According to PBE+U, tetragonal barium gadolinium tantalate has a magnetic moment of 0.70 μB/atom. According to DFT (r2SCAN), Tl2BiSbS4 (space group C2/m) (strained +4.5% in shear between [100] and [010]) has a theoretical lowest direct band-gap energy E_dir of 0.242 eV. At the DFT-PBE level, ordered In0.5Ga0.5AlO3 (space group R3) (2 GPa) shows a volume change of -1.003 %. At the SevenNet-l3i5 (machine-learned potential) level, TlIn2P3 (space group P3m1) (+4.5% uniaxial strain along [1-100]) shows a V/N of 27.6 Å³/atom. According to r²SCAN+rVV10, BiSbTe3 (space group P2/m) (+2% [010] uniaxial strain) has a theoretical lowest direct band-gap energy E_dir of 0.242 eV. At the HSE06@PBE level, disilicon dinitride oxide (Si2N2O) (space group Cmc2_1) (-2% (001) biaxial strain) shows a theoretical VBM–CBM gap of 7.00 eV. At the DFT (LDA) level, ordered Sn0.5Ge0.5Te (space group P4/mmm) shows an enthalpy of formation of -0.17 eV atom⁻¹. According to DFT-PBE, Sr2TiRuO6 (space group I4/m) (+1% biaxial strain in the (100) plane, other dimensions held) has a nearest-neighbor distance averaged over all atoms of 2.135 angstrom, a minimum first-shell distance around Sr of 2.766 angstrom and a longest center-to-vertex distance in the Sr coordination polyhedron of 2.850 angstrom. At the DFT-PBEsol level, GeZnO2 (space group R-3m) shows a hole effective mass (harmonic mean over directions) of 0.674 m₀. According to PBE+SOC, InGaNAs (space group P3m1) has an electronic DOS in a window of about ±0.2 eV centered on the Fermi energy of 0.329 states/eV per atom and a Fermi-surface average of vF of 4.368 10⁵ m/s. According to PBE+SOC, PbNbCSn (space group P3m1) (at 3 GPa) has an electronic DOS in a window of about ±0.2 eV centered on the Fermi energy of 0.645 states/eV per atom and a Fermi-surface average of vF of 3.697 10⁵ m/s. At the SevenNet-l3i5 (machine-learned potential) level, LiAlO2 (space group P63/mmc) shows a softest optical mode frequency at q = 0 (negative if unstable) of -199.8 1/cm.